Simulation summary

According to r²SCAN, ScMg2In4 (Cmmm, No. 65) has a colour CIELAB (L*) of 85, a colour CIELAB (a*) of -2, a colour CIELAB (b*) of 1 and a colour CIELAB (C*) of 3. According to r²SCAN, Zr2Ti5Ni2Zn (P4/mbm) has a colour CIELAB (L*) of 81, a colour CIELAB (a*) of -1, a colour CIELAB (b*) of 4 and a colour CIELAB (C*) of 4. At the r²SCAN level, Zr10Si3Sb3 (P-62m, No. 189) shows a colour CIELAB (L*) of 75, a colour CIELAB (a*) of 1, a colour CIELAB (b*) of 0.00 and a colour CIELAB (C*) of 1. According to r²SCAN, Ti4AuAlN2 (P-6m2, No. 187) has a colour CIELAB (L*) of 77, a colour CIELAB (a*) of -1, a colour CIELAB (b*) of -1 and a colour CIELAB (C*) of 1. According to r²SCAN, SrZn2Ga6 (P4/mmm, No. 123) has a colour CIELAB (L*) of 90, a colour CIELAB (a*) of 0.00, a colour CIELAB (b*) of -1 and a colour CIELAB (C*) of 1. According to r²SCAN, Li2PtAu5 (I4/mmm) has a colour CIELAB (L*) of 83, a colour CIELAB (a*) of 0.00, a colour CIELAB (b*) of 9 and a colour CIELAB (C*) of 9. According to r²SCAN, Ba2Zn15In2 (R-3m, No. 166) has a colour CIELAB (L*) of 89, a colour CIELAB (a*) of 1, a colour CIELAB (b*) of -1 and a colour CIELAB (C*) of 1. At the r²SCAN level, Mg2RhAu6 (C2/m, No. 12) shows a colour CIELAB (L*) of 84, a colour CIELAB (a*) of -1, a colour CIELAB (b*) of 5 and a colour CIELAB (C*) of 5. At the r²SCAN level, La2Ag6Ga3 (P-62m, No. 189) shows a colour CIELAB (L*) of 82, a colour CIELAB (a*) of 5, a colour CIELAB (b*) of 6 and a colour CIELAB (C*) of 8. According to r²SCAN, rocksalt VN (Fm-3m, No. 225) has a colour CIELAB (L*) of 72, a colour CIELAB (a*) of 4, a colour CIELAB (b*) of 1 and a colour CIELAB (C*) of 4. At the r²SCAN level, V3WMn2 (P4/mmm) shows a colour CIELAB (L*) of 79, a colour CIELAB (a*) of 2, a colour CIELAB (b*) of 3 and a colour CIELAB (C*) of 3. According to r²SCAN, Ba2Pd3AuGa4 (P-4m2) has a colour CIELAB (L*) of 86, a colour CIELAB (a*) of -5, a colour CIELAB (b*) of 11 and a colour CIELAB (C*) of 12. According to r²SCAN, La9Co2In3 (P-3m1, No. 164) has a colour CIELAB (L*) of 78, a colour CIELAB (a*) of -1, a colour CIELAB (b*) of 4 and a colour CIELAB (C*) of 4. At the r²SCAN level, ErPtZn (Pnma) shows a colour CIELAB (L*) of 77, a colour CIELAB (a*) of 2, a colour CIELAB (b*) of 3 and a colour CIELAB (C*) of 4. According to r²SCAN, Zr4InC2Se (P-6m2, No. 187) has a colour CIELAB (L*) of 75, a colour CIELAB (a*) of -3, a colour CIELAB (b*) of 11 and a colour CIELAB (C*) of 11. At the r²SCAN level, Ba2Cu5Si4 (C2/m) shows a colour CIELAB (L*) of 75, a colour CIELAB (a*) of 1, a colour CIELAB (b*) of 5 and a colour CIELAB (C*) of 5. According to r²SCAN, CaNiIr2Ga4 (R-3m, No. 166) has a colour CIELAB (L*) of 79, a colour CIELAB (a*) of 2, a colour CIELAB (b*) of 9 and a colour CIELAB (C*) of 9. At the r²SCAN level, CrPt2Zn (I4/mmm, No. 139) shows a colour CIELAB (L*) of 85, a colour CIELAB (a*) of 0.00, a colour CIELAB (b*) of 5 and a colour CIELAB (C*) of 5. According to r2SCAN+rVV10, La6In2ON (Fm-3m, No. 225) has a colour CIELAB (L*) of 79, a colour CIELAB (a*) of 5, a colour CIELAB (b*) of 0.00 and a colour CIELAB (C*) of 5. At the r2SCAN+rVV10 level, La4Bi2O (I4/mmm, No. 139) shows a colour CIELAB (L*) of 66, a colour CIELAB (a*) of 1, a colour CIELAB (b*) of 3 and a colour CIELAB (C*) of 3. At the r²SCAN level, CaCu6As4 (I4/mmm, No. 139) shows a colour CIELAB (L*) of 68, a colour CIELAB (a*) of 3, a colour CIELAB (b*) of 2 and a colour CIELAB (C*) of 4. According to r²SCAN, MnNiRhIn (F-43m, No. 216) has a colour CIELAB (L*) of 75, a colour CIELAB (a*) of 1, a colour CIELAB (b*) of 5 and a colour CIELAB (C*) of 5. At the r²SCAN level, Y3Pt2Ge3 (Cmcm, No. 63) shows a colour CIELAB (L*) of 73, a colour CIELAB (a*) of 3, a colour CIELAB (b*) of 2 and a colour CIELAB (C*) of 3. At the r²SCAN level, Ta2WB2 (P4/mbm) shows a colour CIELAB (L*) of 77, a colour CIELAB (a*) of 3, a colour CIELAB (b*) of 3 and a colour CIELAB (C*) of 5.